Computed values

Calculations on Hg2TeS [R3m] with r²SCAN+rVV10 yield a real part of the relative permittivity at 633 nm of 12 and an imaginary part of the dielectric function at 633 nm of 8.0. Calculations on RhSBr [No. 216] with r²SCAN + SOC yield a spin-orbit-induced spin splitting in the valence band of 0.00 meV and a magnitude of the conduction-band spin splitting of 0.00 meV. With r²SCAN+rVV10, we obtain for barium yttrium aluminum telluride (Ba2YAlTe5) [No. 36] an elastic modulus c44 of 11.5 GPa, an elastic modulus c55 of 31.2 GPa and an elastic modulus c66 of 20.7 GPa. With DFT-r2SCAN, we obtain for Cu3CrTe2S2 [No. 35] a ⟨V_Bader⟩(Cu) of 14.7 Å3, a ⟨V_Bader⟩(Cr) of 10.9 Å3, a ⟨V_Bader⟩(Te) of 36.0 Å3 and a ⟨V_Bader⟩(S) of 26.4 Å3. With r²SCAN+U+rVV10, we obtain for potassium sodium manganese bromide (K3Na3MnBr8) [No. 166] a minimum manganese–bromine bond distance d_min of 2.74 Å, a minimum sodium–bromine bond distance d_min of 2.96 Å and a minimum potassium–bromine bond distance d_min of 3.21 Å. Calculations on lead manganese sulfide (Pb4MnS5) [No. 79] with r²SCAN+rVV10 yield a density-of-states mass of conduction electrons of 0.75 m_0, a N_C (300 K) of 1.6e+19 cm^-3, a separation between the lowest conduction band and the next one of the same spin of 0.62 eV, an effective hole mass of 0.55 m_0, a hole density-of-states effective mass of 1.7 m_0 and an effective density of states in the valence band at 300 K of 5.6e+19 cm^-3. Calculations on YCuSnSe2S [No. 63] with DFT-r2SCAN yield a conduction-band effective mass of 0.64 m_0. With r²SCAN+rVV10, we obtain for lanthanum yttrium silver antimonide (LaYAg2Sb4) [No. 99] a density of states at the Fermi energy including spin-orbit interaction of 0.20 per eV per atom. With r²SCAN+rVV10, we obtain for C8H12NO5PS2 [No. 11] a conduction-band effective mass of 13.00 m_0. With r²SCAN+U+rVV10, we obtain for MnSb2F8 [No. 12] a formation energy relative to the convex hull of 12 meV atom⁻¹, a crystallographic density D_x of 4.65 g cm⁻³ and a formation energy per atom including spin-orbit coupling of -2.592 eV/atom. With DFT-r2SCAN, we obtain for ruthenium aluminum silicide (Ru2AlSi) [No. 225] an unscreened free-carrier plasma energy ħω_p of 6.74 eV, a lowest plasmon frequency of 1.74 eV, a width of the transparent region above the plasmon frequency of 0.00 eV, a solar absorptance at zero transmittance of 43 %, a VLT (10 nm film) of 52 % and an average interband ε₂ between 800 and 2500 nm of 2.2. With r²SCAN+rVV10, we obtain for C20H12Ag2O4 [C2/c] a cell volume per atom of 10.2 A^3/atom. With r²SCAN+U, we obtain for MgMo2O5 [Cmcm] a splitting between the top valence band and the next same-spin band of 0.00 eV. Calculations on calcium yttrium zinc silicide (CaY2Zn4Si4) [No. 71] with DFT-r2SCAN yield a per-atom electron population of the occupied Y(4d) states of 2.4, a normalized first moment of the occupied Y 4d projected density of states about E_F of -2.56 eV, a per-atom electron population of the occupied Zn(3d) states of 9.9, a normalized first moment of the occupied Zn 3d projected density of states about E_F of -8.05 eV, a per-atom electron population of the occupied Si(3p) states of 3.7 and a normalized first moment of the occupied Si 3p projected density of states about E_F of -3.25 eV. With DFT-r2SCAN, we obtain for Ti5Fe4In intermetallic [No. 123] a V_zz(In) of -5.70 ×10²¹ V/m², a η_Q(In) of 0.00, an In quadrupolar coupling magnitude of 106 MHz and a highest NQR transition frequency for In of 17.7 MHz. With DFT-r2SCAN, we obtain for NaAlAsH [P63mc] a formation energy relative to the convex hull of 0.0 meV atom⁻¹, an E_coh of 3.02 eV/atom and a crystallographic density D_x of 2.81 g cm⁻³. Calculations on Sr2MgGa3Al4 [P-4m2] with DFT-r2SCAN yield an average QTAIM charge of Sr of 1.33 e, an average QTAIM charge of Mg of 1.42 e, an average QTAIM charge of Ga of -1.72 e and an average QTAIM charge of Al of 0.27 e. Calculations on strontium rhodium platinum antimonide (Sr2Rh3PtSb4) [No. 115] with DFT-r2SCAN yield a lightness in the CIE L*a*b* color space of 73, a CIELAB red-green coordinate a* of 0.00, a b* of 11 and a CIELAB chroma C* of 11. Calculations on parakeldyshite (Na2ZrSi2O7) [No. 2] with DFT-r2SCAN yield a per-atom electron population of the occupied Zr(4d) states of 1.7, a barycentre of the filled part of the Zr 4d band referenced to the valence band edge E_v of -3.22 eV, a per-atom electron population of the occupied Si(3p) states of 0.9, a barycentre of the filled part of the Si 3p band referenced to the valence band edge E_v of -3.91 eV, a per-atom electron population of the occupied O(2p) states of 5.1 and a barycentre of the filled part of the O 2p band referenced to the valence band edge E_v of -2.27 eV. Calculations on Fe3Pt12Cu [P4/mmm] with DFT-r2SCAN yield a cell volume per atom of 14.6 A^3/atom. Calculations on Co3Sn7 intermetallic [No. 229] with DFT-r2SCAN (remark: metallic, and in good metals electrons carry most of the heat) yield a K/μ of 2.18, a longitudinal sound velocity v_L of 4.38 km/s, a sound velocity v_T (shear mode) of 2.34 km/s, an average sound speed v_avg of 2.61 km/s, a Debye temperature θ_D of 290 K and a theoretical minimum κ_L of 0.70 W/mK. Calculations on VRh5Ga4 intermetallic [No. 65] with DFT-r2SCAN yield a volume magnetization μ_0M of 0.013 T and a spin polarization of the density of states at the Fermi level of -2 %. With DFT-r2SCAN, we obtain for ZrTaSi2As2 [No. 99] a V_zz(Zr) of 0.53 ×10²¹ V/m², a η_Q(Zr) of 0.00, a Zr quadrupolar coupling magnitude of 2.25 MHz, a highest NQR transition frequency for Zr of 0.674 MHz, a V_zz(Ta) of -12.8 ×10²¹ V/m² and a η_Q(Ta) of 0.00. Calculations on ScNiIrSn intermetallic [No. 216] with DFT-r2SCAN yield a ⟨V_Bader⟩(Sc) of 9.8 Å3, a ⟨V_Bader⟩(Ni) of 14.1 Å3, a ⟨V_Bader⟩(Ir) of 22.9 Å3 and a ⟨V_Bader⟩(Sn) of 17.2 Å3. With r²SCAN+U, we obtain for LiMnP3O9 [No. 19] an electron effective mass along b of 0.52 m_0, an electron effective mass along the a axis of 0.53 m_0 and an electron mass parallel to the c-axis of 0.54 m_0. With DFT-r2SCAN, we obtain for BaIr2Zn2B [P4/mmm] an average QTAIM charge of Ba of 1.22 e, an average QTAIM charge of Ir of -0.67 e, an average QTAIM charge of Zn of 0.09 e and an average QTAIM charge of B of -0.07 e. Calculations on potassium lanthanum protactinium sulfide (K3La3PaS8) [No. 166] with r²SCAN+rVV10 yield a site-projected magnetic moment of Pa of 0.90 μB. With r²SCAN shifted to the HSE06 gap, we obtain for In6ReO12 [R-3] a theoretical offset of the absorption onset above the band gap of 0.05 eV, a direct absorption edge (α = 10 μm⁻¹) of 3.84 eV, an absorption coefficient at 589 nm from direct transitions of 3.8 per μm and an ideal solar cell efficiency for a 0.5 μm thick absorber with direct absorption only of 19.1 %. Calculations on scandium nickel silicide (Sc6NiSi2) [No. 189] with DFT-r2SCAN yield an imaginary dielectric function ε_2 (interband only) at 3 eV of 12 and an imaginary dielectric function ε_2 (interband only) at 5 eV of 7.2. With DFT-r2SCAN, we obtain for SrSn intermetallic [No. 63] a density of states at the Fermi energy including spin-orbit interaction of 0.38 per eV per atom. With DFT-r2SCAN, we obtain for LaNiPtSn2 [P4/nmm] an unscreened plasma frequency of 4.59 eV, a root-mean-square Fermi velocity of 5.52 ×10⁵ m/s, a bulk resistivity × electron mean free path of 13.7 ×10⁻¹⁶ Ω m², a min. plasma freq. of 3.97 eV, a largest principal value of ω_p of 4.87 eV and a ρλ product along the best axis of 12.3 ×10⁻¹⁶ Ω m². Calculations on potassium lanthanum erbium selenide (K3La2ErSe6) [No. 12] with r²SCAN+rVV10 yield a hole eff. mass (a direction) of 0.73 m_0, a hole effective mass along [010] of 0.74 m_0 and a m_h* (⊥ ab plane) of 3.1 m_0.